First-principles data

WMnNi₂ in #139 | r²SCAN | magnetization 0.55 T | spin polarization at the Fermi level -31 %